Computed values

At the r²SCAN+rVV10 level, LiZr2RhIrCuSn2 [R3m] shows a κ_L along a at 300 K (BTE, r2SCAN) of 1.15 W/m-K, a κ_ph(300 K) parallel to b from the Peierls–Boltzmann equation at the r²SCAN level of 1.15 W/m-K, a phonon thermal conductivity along the c axis at 300 K from r2SCAN Boltzmann transport calculations of 0.92 W/m-K, a phonon mean free path at 50% cumulative lattice thermal conductivity at 300 K (BTE, r2SCAN) of 5.6 nm, a κ_L (avg., isotopically pure, 300 K, r2SCAN-BTE) of 1.08 W/m-K and a four-phonon (4ph) share of scattering among the phonons responsible for heat transport at 300 K from the Peierls–Boltzmann equation in r2SCAN of 27.5 %.
According to r2SCAN meta-GGA, half-Heusler yttrium palladium bismuthide has a κ_L along a at 300 K (BTE, r2SCAN) of 6.05 W/m-K, a κ_ph(300 K) parallel to b from the Peierls–Boltzmann equation at the r²SCAN level of 6.05 W/m-K, a phonon thermal conductivity along the c axis at 300 K from r2SCAN Boltzmann transport calculations of 6.05 W/m-K, a phonon mean free path at 50% cumulative lattice thermal conductivity at 300 K (BTE, r2SCAN) of 47.6 nm, a κ_L (avg., isotopically pure, 300 K, r2SCAN-BTE) of 6.12 W/m-K and a four-phonon (4ph) share of scattering among the phonons responsible for heat transport at 300 K from the Peierls–Boltzmann equation in r2SCAN of 5.8 %.